* AlMe2Cl adsorbed on fluorinated bixbyite In2O3(111), with 3.4 bridging F per nm², undissociated, 0.56 molecules/nm²: RPBE-D3//r²SCAN+rVV10 (remark: not checked against measurements; counts from the monomer, though the vapour can be largely dimers; at best metastable, as a reacted form is lower in r2SCAN+rVV10) adsorption energy (negative if bound) -1.82 eV
* W(110) (clean surface), C atom (in C2H6Al; bonded to 3 H and Al) of reacted AlMe2Cl (split into C2H6Al (on W) and Cl (on W)), coverage 0.88 × 10¹⁴ cm⁻²: PBEsol ΔSCF on r²SCAN+rVV10 geometries (remark: not checked against measurements; other products may be lower) core-level C 1s binding-energy shift (relative to C bonded to 3 H and Al in gaseous AlMe2Cl, after adding the adsorbate-free surface's work function) -1.75 eV
* Ca2Ir2Si (C2/c), r2SCAN structure, axes b < c < a: HSE mean Fermi velocity 6.19 ×10⁵ m/s
* gaseous Ru(OH)2, name: dihydroxoruthenium: ωB97M-V without VV10//ωB97X-D3(BJ) dipole moment 1.75 D
* Pca2_1 Hf0.5Zr0.5O2(001) ferroelectric capacitor with Ta(001) electrodes under short-circuit boundary conditions, single-domain ordered-alloy slab with 8 cation planes, bcc tantalum strained to fit it, atomically abrupt interfaces, polarization measured from the cubic fluorite structure: LDA on r²SCAN+rVV10 geometries (remark: not checked against measurements) out-of-plane electric field in the film (negative if it opposes the polarization) -1.7 MV/cm
* polar orthorhombic (Pca21) HfO2 with Y on 6.25% of the cation sites and compensating vacancies on 1.56% of the O sites, (001) film at -1% biaxial strain, one quasi-random Hf30Y2O63 cell: r²SCAN (remark: not checked against measurements) lattice constant a 5.208 Å, lattice constant b 4.995 Å, lattice constant c 5.121 Å
* amorphous ternary oxide containing indium and zinc in a mole ratio of 1 to 1, O atom (bonded to 1 In and 2 Zn; 1.58 Å from the defect) at interstitial H (charge -1; as a hydroxyl; nearest metals Zn at 2.4 Å, Zn at 2.4 Å, Zn at 2.5 Å, In at 2.7 Å and In at 3.0 Å): r²SCAN (remark: not checked against measurements; a learned potential made the glass; it may ionize in a larger cell; metals trap two of the electrons, and in HSE06 such forms are almost never as stable as charge +1; without the cell's charged background, about 0.2 eV higher per unit of positive charge; with the core hole its sign may differ) initial-state O 1s binding-energy shift (relative to its element's mean in the defect-free film) -0.70 eV, initial-state O 1s binding-energy shift (relative to the same atom without the defect) -0.17 eV
* NbRh (P4/mmm, no. 123), geometry optimized at the r²SCAN level: LAK (remark: the lattice has imaginary phonons at 295 K in one or more functionals) product ρλ of resistivity and mean free path (constant mean free path, along a) 5.86 ×10⁻¹⁶ Ω m², product ρλ of resistivity and mean free path (constant mean free path, along c) 5.75 ×10⁻¹⁶ Ω m², product ρλ of resistivity and mean free path (constant mean free path, from the conductivity's mean over directions) 5.82 ×10⁻¹⁶ Ω m²
* O3W (P2_1/c, no. 14), substitutional Ta impurity at the W site, dopant-favourable growth limit, (Δμ_Ta, Δμ_W) = (-8.1, -5.96) eV with respect to the elements: r²SCAN with HSE06 band edges (remark: not checked against measurements) formation energy with Fermi level at valence band top (charge +2) -0.15 eV, formation energy with Fermi level at valence band top (charge -1) 2.65 eV, formation energy with Fermi level in mid gap 1.10 eV
* pair of neutral Ca and Sr atoms in vacuum, pair energy minus the sum of the isolated-atom energies, lowest state found: scalar-relativistic MP2 (remark: not checked against measurements) interaction energy (1.5 Å apart) 26.12 eV, interaction energy (1.6 Å apart) 19.37 eV, interaction energy (1.8 Å apart) 11.26 eV, interaction energy (2 Å apart) 7.172 eV, interaction energy (2.2 Å apart) 4.889 eV, interaction energy (2.4 Å apart) 3.687 eV
* MoCl5* + H* → MoCl4* + HCl* on Si-terminated Mo3Si(110): optB88-vdW//rev-vdW-DF2 (remark: this method puts whole depositions too far uphill) reaction energy (each species adsorbed separately) 0.38 eV
* gaseous benzenethiol (PhSH), C atom (bonded to 2 C and S), gas phase, single molecule: PBEsol ΔSCF on r²SCAN+rVV10 geometries core-level C 1s binding energy (from the vacuum level, calibrated to one measured line) 291.25 eV, core-level C 1s binding-energy shift (relative to C bonded to 4 H in gaseous CH4) 0.41 eV